the gas-phase ion-pair formation e⁻ + BMe(OMe) → BMe⁺ + OCH3⁻ + e⁻ was studied in r²SCAN-D4//ωB97X-D3(BJ) (remark: not checked against measurements), where its thermochemical threshold energy at 0 K equals 11.84 eV.
Within r²SCAN-D4//ωB97X-D3(BJ), the electron-induced heterolytic cleavage GeCl2(CO) → GeCl(CO)⁺ + Cl⁻ in the gas phase (remark: not checked against measurements) is found to have a thermochemical threshold energy at 0 K of 7.56 eV.
Within ωB97M-V//ωB97X-D3(BJ), neutral loss of PF3 on electron ionization of gaseous Ni(PF3)3 (products: Ni(PF3)2⁺ + PF3 + 2 e⁻) (remark: not checked against measurements; the double hybrid and the other functionals disagree) is found to have a thermochemical threshold energy at 0 K of 8.63 eV.
the dissociative attachment process e + ZrOI2 → O⁻ + ZrI2 in the gas phase was studied in r²SCAN-D4//ωB97X-D3(BJ) (remark: not checked against measurements), where its thermochemical threshold energy at 0 K equals 6.12 eV.
Within CCSD(T)//ωB97X-D3(BJ), ion-pair production in the gas phase (e + CH3CF=CH2 → CH3CFCH⁺ + H⁻ + e) (parent molecule: 2-fluoropropene) (remark: not checked against measurements) is found to have a thermochemical threshold energy at 0 K of 13.24 eV.
the gas-phase dissociative electron attachment e⁻ + Ru(C2H4)(CO)4 → Ru(CO)4⁻ + C2H4 was studied in PBE0-D3(BJ)//ωB97X-D3(BJ) (remark: not checked against measurements), where its thermochemical threshold energy at 0 K equals -0.69 eV.
the gas-phase dissociative ionization e⁻ + Zr(MeCp)(OMe) → Zr(MeCp) + OCH3⁺ (rearranged) + 2 e⁻ was studied in r²SCAN-D4//ωB97X-D3(BJ) (remark: not checked against measurements; a ground state's spin is unsure), where its thermochemical threshold energy at 0 K equals 12.41 eV.
the gas-phase ion-pair formation e⁻ + BH(OMe) → B(OMe)⁺ + H⁻ + e⁻ was studied in B2GP-PLYP-D3(BJ)//ωB97X-D3(BJ) (remark: not checked against measurements), where its thermochemical threshold energy at 0 K equals 10.70 eV.